Computed values

We ran MACE-MPA-0 (machine-learned potential) on RhPd3Cu4 (I4/mmm) (remark: without LO-TO splitting) and found that its top optical phonon is 207 cm-1.
When Gd4PtHg2Ga (Pmmm) (under uniaxial strain of -0.75% in the [010] direction) is calculated with r²SCAN (remark: without LO-TO splitting), the top optical phonon is 146 cm-1.
We ran PET-MAD-S 1.6 (machine-learned potential) on Mg3Au4Al (I4/mmm) (remark: without LO-TO splitting) and found that its top optical phonon is 288 cm-1.
When half-Heusler YNiBi (F-43m) (under biaxial strain of +2% in the (001) plane, other dimensions fixed) is calculated with PBEsol (remark: without LO-TO splitting), the top optical phonon is 176 cm-1.
When CCl3F3Si (C2/m) (under 3 GPa pressure) is calculated with SevenNet-l3i5+D3(BJ) (machine-learned potential) (remark: without LO-TO splitting), the top optical phonon is 1134 cm-1.
We ran MACE-MPA-0 (machine-learned potential) on In5Ga2As7 (R3m) (remark: without LO-TO splitting) and found that its top optical phonon is 236 cm-1.
When ScYAsSb (R3m) is calculated with MACE-MPA-0 (machine-learned potential) (remark: without LO-TO splitting), the top optical phonon is 226 cm-1.
When BaMoSe4 (I41/a) is calculated with PBEsol (remark: without LO-TO splitting), the top optical phonon is 353 cm-1.
When In2BiTe (P4/mmm) is calculated with HISS (remark: without LO-TO splitting), the top optical phonon is 120 cm-1.
When BaNiCu2 (R-3m) is calculated with PET-OMat-S (machine-learned potential) (remark: without LO-TO splitting), the top optical phonon is 228 cm-1.
We ran PET-OMat-S (machine-learned potential) on Mg2Hg2Se3Te (R3m) (remark: without LO-TO splitting) and found that its top optical phonon is 287 cm-1.
When Fe2Pt5Ni2Si (P4/mmm) is calculated with PET-OMat-S (machine-learned potential) (remark: without LO-TO splitting), the top optical phonon is 325 cm-1.
When VCoSi (F-43m) is calculated with SevenNet-l3i5 (machine-learned potential) (remark: without LO-TO splitting), the top optical phonon is 358 cm-1.
We ran rVV10 on C10H12N4O5Te (P1) (remark: without LO-TO splitting) and found that its top optical phonon is 3487 cm-1.
We ran SevenNet-l3i5 (machine-learned potential) on W4Ni (I4/m) (remark: without LO-TO splitting) and found that its top optical phonon is 197 cm-1.
We ran MACE-MPA-0 (machine-learned potential) on Mn4Fe8NiPd (C2) (remark: without LO-TO splitting) and found that its top optical phonon is 246 cm-1.
We ran PBEsol on Fe14AlSn (Cmmm) (remark: without LO-TO splitting) and found that its top optical phonon is 383 cm-1.
When Li2NbVSe4 (P-6m2) is calculated with PET-OMat-S (machine-learned potential) (remark: without LO-TO splitting), the top optical phonon is 323 cm-1.
When ScNiGa (P-62m) is calculated with SevenNet-l3i5 (machine-learned potential) (remark: without LO-TO splitting), the top optical phonon is 236 cm-1.
We ran PBEsol on CsBe4Sb3 (P4/mmm) (remark: without LO-TO splitting) and found that its top optical phonon is 474 cm-1.
We ran SevenNet-0 (machine-learned potential) on BaBi2PdO5 (P4/mbm) (remark: without LO-TO splitting) and found that its top optical phonon is 544 cm-1.
We ran MACE-MPA-0 (machine-learned potential) on ZrGeSiN4 (Imma) (remark: without LO-TO splitting) and found that its top optical phonon is 772 cm-1.
We ran MACE-MPA-0 (machine-learned potential) on B5NPAs3 (Imm2) (remark: without LO-TO splitting) and found that its top optical phonon is 767 cm-1.
When NaCd2InSe4 (I-42m) is calculated with PET-OMAD-S+D3(BJ) (machine-learned potential) (remark: without LO-TO splitting), the top optical phonon is 224 cm-1.
When Ti3Co4Ag (P3m1) is calculated with PET-OMat-S (machine-learned potential) (remark: without LO-TO splitting), the top optical phonon is 247 cm-1.
We ran SevenNet-0 (machine-learned potential) on Sb4N6Se (Pnnm) (remark: without LO-TO splitting) and found that its top optical phonon is 769 cm-1.
When MoPd5 (P-62m) is calculated with SevenNet-l3i5 (machine-learned potential) (remark: without LO-TO splitting), the top optical phonon is 195 cm-1.
When PtCuNi (P3m1) is calculated with EAM (force field) (remark: without LO-TO splitting), the top optical phonon is 274 cm-1.
We ran MACE-MPA-0 (machine-learned potential) on Na4CuCl5 (R3m) (remark: without LO-TO splitting) and found that its top optical phonon is 252 cm-1.
We ran MACE-MPA-0 (machine-learned potential) on LaAuAg (I4mm) (remark: without LO-TO splitting) and found that its top optical phonon is 122 cm-1.
We ran MACE-MPA-0 (machine-learned potential) on SrBaHfVO6 (F-43m) (remark: without LO-TO splitting) and found that its top optical phonon is 756 cm-1.
We ran r²SCAN on CrPt9Au2 (P4/mmm) (remark: doubtful; without LO-TO splitting) and found that its top optical phonon is 220 cm-1.